First-principles data

When rhombohedral ZrTeH2 [R3m] is calculated with MACE-MPA-0 (machine-learned potential), the polycrystalline shear modulus in the Voigt-Reuss-Hill approximation is 65.33 GPa, the aggregate Young's modulus Y (VRH) is 157.2 GPa, the elastic modulus C11 is 178.2 GPa, the elastic modulus C12 is 66.38 GPa, the elastic modulus C13 is 26.78 GPa and the elastic modulus C33 is 199.6 GPa.
When tetragonal Pb3AuBa [I4mm] is calculated with PET-OMat-S (machine-learned potential) (remark: doubtful: it relaxed to a cell whose proportions differ from the given one's by over 8%), the bulk modulus is 37 GPa.
We ran PET-OMat-S (machine-learned potential) on Ta2Ga [P63/mmc] and found that its polycrystalline shear modulus in the Voigt-Reuss-Hill approximation is 53.55 GPa, its aggregate Young's modulus Y (VRH) is 145.3 GPa, its elastic modulus C11 is 269.2 GPa, its elastic modulus C12 is 161.9 GPa, its elastic modulus C13 is 75.40 GPa and its elastic modulus C33 is 361.4 GPa.
When monoclinic LiNa3Cs2SbAs [Pm] is calculated with DFT (PBEsol), the atomic volume is 34 Å³/atom.
We ran hybrid DFT (HSE06) on monoclinic Au4SnSiBi4 [Pm] and found that its DOS within ~0.2 eV of EF is 0.303 states/eV per atom.
We ran DFT (r2SCAN) on MoSi2-type PdZr2 [I4/mmm] (under +3% shear between [110] and [001]) and found that its DOS within ~0.2 eV of EF is 0.644 states/eV per atom, its ⟨vF⟩ is 4.478 10⁵ m/s, its E_strain is 3.371 meV atom⁻¹ and its shear stress is 1.828 GPa.
We ran hybrid DFT (HSE06) on orthorhombic PbGeSnSSe2 [Amm2] and found that its computed band gap is 0.3 eV.
We ran DFT (PBEsol) on AlGa3P2AsSb [Pmm2] (remark: doubtful) and found that its reciprocal of the direction-averaged inverse hole effective mass is 0.298 m0.
We ran HISS on tetragonal Mn4Mg4Si3Ge [I4mm] (remark: not the ground state) and found that its computed band gap is 0.0 eV.
When rhombohedral ZnScInO4 [R3m] is calculated with SevenNet-0 (machine-learned potential), the atomic volume is 13 Å³/atom.
When half-Heusler TiPtGe [F-43m] (+2% uniaxial strain along [001]) is calculated with PET-OMat-S (machine-learned potential) (remark: without LO-TO splitting), the maximum zone-center phonon frequency (no LO-TO splitting) is 234 1/cm.
When TaAgZn2 [P4mm] (on the lattice of TaCuZn2) is calculated with DFT (PBEsol), the DOS within ~0.2 eV of EF is 0.299 states/eV per atom, the ⟨vF⟩ is 7.205 10⁵ m/s, the unscreened plasma energy averaged over polarisation directions is 5.684 eV, the ab-plane unscreened plasma frequency is 6.148 eV, the intraband plasma frequency ωp (E ∥ c) is 4.620 eV and the directionally averaged resistivity–mean free path product is 12.33 10⁻¹⁶ Ω m².